Calculated properties

1. bare RuO2(110) surface, surface Ru atom (bonded to 6 O; 1.1 Å below the surface's top heavy atom; one of 6 alike): r²SCAN+rVV10 shortest bond length Ru-O 1.91 Å, longest bond length Ru-O 2.04 Å
2. bare Cu(111) slab, Ru atom (in O3Ru; bonded to 3 O, and to 2 Cu of the surface) of the adsorbed product of the step RuO4 → RuO3* + O*, coverage = 1.14/nm2: r²SCAN+rVV10 (remark: the product may have lower forms) shortest bond length Ru-O 1.66 Å, longest bond length Ru-O 1.91 Å, shortest bond length Ru-Cu (to the surface) 2.50 Å, longest bond length Ru-Cu (to the surface) 2.56 Å, height above the adsorbate-free surface's top heavy atom 2.1 Å